First-principles data

reaction Ru(acac)2(CO)2* + O* → Ru(CH3C(O)CHC(CH2)O)(acac)(CO)2* + OH* on Ru(0001), acac: acetylacetonate | r²SCAN+rVV10//rev-vdW-DF2 (remark: the same calculation in rev-vdW-DF2 missed its lab check) | activation energy Ea (reference: reactants adsorbed separately): 1.36 eV
the reaction MoF6* + B* → MoF5* + BF* on Mo(110) precovered with 23.2 B per nm², 1.12 nm² cell | rev-vdW-DF2 (remark: this method missed its lab check on clean surfaces' barriers; only an estimate, as no saddle converged; the top lies below the separated reactants or products) | activation energy Ea (reference: reactants adsorbed separately): -0.14 eV
CH2CHCHO* + O* -> CH2CHCO* + OH* on Rh (111) | optB88-vdW//rev-vdW-DF2 (remark: the same calculation in rev-vdW-DF2 missed its lab check) | activation energy Ea (reference: reactants adsorbed separately): 1.55 eV
AlCl* + H* → Al* + HCl* on Al/Ni-terminated NiAl(110) | rev-vdW-DF2 (remark: this method missed its lab check; the top lies below the separated reactants or products) | activation energy Ea (reference: reactants adsorbed separately): 2.19 eV
H2O* + Cl* -> HCl* + OH* on Cu (111) | r²SCAN+rVV10//rev-vdW-DF2 (remark: the same calculation in rev-vdW-DF2 missed its lab check) | activation energy Ea (reference: reactants adsorbed separately): 1.23 eV
elementary step AlH(CH3)2Cl* + Ti(CH3)Cl2* → Ti(CH3)2Cl2* + AlH(CH3)Cl* on Al-terminated Al3Ti(110) | rev-vdW-DF2 (remark: this method missed its lab check) | activation energy Ea (reference: reactants adsorbed separately): 0.52 eV
*Al(CH3)3 + *IrF6 → *Al(CH3)3F + *IrF5 on the mixed Al/Ir-terminated IrAl(110) surface | r²SCAN+rVV10//rev-vdW-DF2 (remark: the same calculation in rev-vdW-DF2 missed its lab check; a bond is so stretched that an adsorbate may be little more than its pieces; the surface itself rearranges; the barrier may be far too high, as the path may not begin at the reactant's lowest pose; only an estimate, as no saddle converged) | activation energy Ea (reference: reactants adsorbed separately): 0.45 eV
WHO2Cl* + H* -> WO2Cl* + H2* on W (110) | optB88-vdW//rev-vdW-DF2 (remark: the same calculation in rev-vdW-DF2 missed its lab check; probably too high; only an estimate, as no saddle converged) | activation energy Ea (reference: reactants adsorbed separately): 1.55 eV
reaction H2O* + Br* → HBr* + OH* on Si-terminated tetragonal MoSi2(112) | rev-vdW-DF2 (remark: this method missed its lab check; a lower minimum lies just before the saddle; the top lies below the separated reactants or products) | activation energy Ea (reference: reactants adsorbed separately): 0.25 eV
Co(C2H5)Cl* + H* -> CoCl* + C2H6* on Co (0001) | optB88-vdW//rev-vdW-DF2 (remark: the same calculation in rev-vdW-DF2 missed its lab check; the saddle is only one stage's, and another may be higher; DFT didn't follow the whole path) | activation energy Ea (reference: reactants adsorbed separately): 0.67 eV
reaction H2* + O* → OH* + H* on Mo/N-terminated β-Mo2N(001) | optB88-vdW//rev-vdW-DF2 (remark: the same calculation in rev-vdW-DF2 missed its lab check) | activation energy Ea (reference: reactants adsorbed separately): 0.57 eV
the reaction NH3* + Cl* → NH2* + HCl* on Al-terminated γ-TiAl(110) | RPBE//rev-vdW-DF2 (remark: a lower minimum lies just before the saddle) | activation energy Ea (reference: reactants adsorbed separately): 1.46 eV
CHCHCHCHC(C)O* + O* -> CCHCHCHC(C)O* + OH* on Ir (211) | r²SCAN+rVV10//rev-vdW-DF2 (remark: the same calculation in rev-vdW-DF2 missed its lab check; a much lower path may exist) | activation energy Ea (reference: reactants adsorbed separately): 2.14 eV
reaction TiF4* + Si* → TiF3* + SiF* on Si-terminated C54-TiSi2(111) | optB88-vdW//rev-vdW-DF2 (remark: the same calculation in rev-vdW-DF2 missed its lab check; the surface itself rearranges; the saddle is only one stage's, and another may be higher; DFT didn't follow the whole path) | activation energy Ea (reference: reactants adsorbed separately): 0.40 eV
the reaction H2O* + O* → 2 OH* on Al-terminated Al3Ta(110) | optB88-vdW//rev-vdW-DF2 (remark: the same calculation in rev-vdW-DF2 missed its lab check) | activation energy Ea (reference: reactants adsorbed separately): 0.20 eV